DFT results

At the r2SCAN+rVV10 level, Tl₄TeIF in No. 11 shows a mean Tl Bader volume of 30.6 Å^3, a mean Te Bader volume of 41.2 Å^3, a mean I Bader volume of 46.6 Å^3 and a mean F Bader volume of 14.3 Å^3. According to DFT-r2SCAN, Sc₄HfZr₃ in No. 31 has an incompressibility of 75 GPa. According to r2SCAN+U+rVV10, InCrSnF₆ in No. 156 has a modulus of rigidity of 13.5 GPa, an elastic modulus (E) of 34.4 GPa, a Poisson ratio of 0.27, a mass per unit volume of 4.77 g/cm³, a bulk modulus (K) of 18.9 GPa and a universal anisotropy factor A_U of 1.4. At the r2SCAN+rVV10 level, CsI₂Br in No. 62 shows a Br NQCC (absolute value) of 242 MHz and a highest pure quadrupole resonance frequency of bromine of 121 MHz.